Q: What does PBEsol give for rhombohedral YOF [No. 166] ((0001) biaxial strain, ε = -2.4%)?
A: The out-of-plane strain ε_⊥ for the (0001) orientation is 2.530 %.

Task: estimate the PBE result for GaAl₃S₆ [No. 146] ((0001) biaxial strain, ε = +0.8%).
Answer: out-of-plane strain ε_⊥ for the (0001) orientation -0.469 %

Task: estimate the PBE result for Zr₃CN [No. 161] ((0001) biaxial strain, ε = +2.4%).
Answer: out-of-plane strain ε_⊥ for the (0001) orientation -1.444 %

Task: estimate the PBE result for CaNi₄O₈ [No. 166] ((0001) biaxial strain, ε = -3.6%).
Answer: out-of-plane strain ε_⊥ for the (0001) orientation 2.429 %

Task: estimate the PBEsol result for SnSi₄C₅ [No. 156] ((0001) biaxial strain, ε = +0.75%).
Answer: out-of-plane strain ε_⊥ for the (0001) orientation -0.194 %

Task: estimate the PBEsol result for Cu3Ge [P-6m2] (+0.75% biaxial strain in the (0001) plane).
Answer: out-of-plane strain ε_⊥ for the (0001) orientation -0.650 %

Q: What does PBEsol give for MnFeCo₄Ni₂ [No. 156] ((0001) biaxial strain, ε = +1%)?
A: The out-of-plane strain ε_⊥ for the (0001) orientation is -0.541 %.

Q: What does PBEsol give for PbSnSTe [No. 160] ((0001) biaxial strain, ε = -0.5%)?
A: The out-of-plane strain ε_⊥ for the (0001) orientation is 0.538 %.

Task: estimate the r2SCAN+D3(BJ) result for NbWSSe₃ [No. 156] ((0001) biaxial strain, ε = +1%).
Answer: out-of-plane strain ε_⊥ for the (0001) orientation -0.304 %

Task: estimate the PBE+D3(BJ) result for Bi₂Te₂S [No. 166] ((0001) biaxial strain, ε = +1.2%).
Answer: out-of-plane strain ε_⊥ for the (0001) orientation -1.426 %

Q: What does PBEsol give for Sn₃Ge₃N₈ [No. 146] ((0001) biaxial strain, ε = -2.4%)?
A: The out-of-plane strain ε_⊥ for the (0001) orientation is 1.095 %.

Task: estimate the PBE result for Ta₃NbCo₈ [No. 160] ((0001) biaxial strain, ε = +3%).
Answer: out-of-plane strain ε_⊥ for the (0001) orientation -2.039 %

Task: estimate the PBE+D3(BJ) result for WS₂ [No. 194] ((0001) biaxial strain, ε = +2.4%).
Answer: out-of-plane strain ε_⊥ for the (0001) orientation -0.761 %

Task: estimate the PBEsol result for In₄PSb₃ [No. 156] ((0001) biaxial strain, ε = +1.6%).
Answer: out-of-plane strain ε_⊥ for the (0001) orientation -0.873 %

Q: What does PBEsol give for NiO [No. 166] ((0001) biaxial strain, ε = +3%)?
A: The out-of-plane strain ε_⊥ for the (0001) orientation is -3.803 %.

Q: What does PBE+D3(BJ) give for In₃GaSe₃S [No. 156] ((0001) biaxial strain, ε = +1%)?
A: The out-of-plane strain ε_⊥ for the (0001) orientation is -0.734 %.

Task: estimate the PBEsol result for MgBi₂TiO₆ [No. 148] ((0001) biaxial strain, ε = +1.5%).
Answer: out-of-plane strain ε_⊥ for the (0001) orientation -0.689 %

Task: estimate the rev-vdW-DF2 result for CrTaS₂Se₂ [No. 156] ((0001) biaxial strain, ε = -0.75%).
Answer: out-of-plane strain ε_⊥ for the (0001) orientation 0.307 %

Task: estimate the PBEsol result for AgHgIn6 [P-6m2] (-1.5% biaxial strain in the (0001) plane).
Answer: out-of-plane strain ε_⊥ for the (0001) orientation 1.468 %

Task: estimate the r²SCAN result for YAlO3 [R32] (+1% biaxial strain in the (0001) plane).
Answer: out-of-plane strain ε_⊥ for the (0001) orientation -1.016 %

Task: estimate the PBEsol result for CoAgCu [P3m1] (-4.5% biaxial strain in the (0001) plane) (remark: doubtful).
Answer: out-of-plane strain ε_⊥ for the (0001) orientation 3.336 %

Task: estimate the PBEsol result for In₅P₃As₂ [No. 160] ((0001) biaxial strain, ε = -2.4%).
Answer: out-of-plane strain ε_⊥ for the (0001) orientation 1.508 %

Task: estimate the PBE result for BaSrTi₂O₆ [No. 160] ((0001) biaxial strain, ε = -2.4%).
Answer: out-of-plane strain ε_⊥ for the (0001) orientation 0.982 %

Task: estimate the r²SCAN result for BaPb₃ [No. 166] ((0001) biaxial strain, ε = -0.75%).
Answer: out-of-plane strain ε_⊥ for the (0001) orientation 0.422 %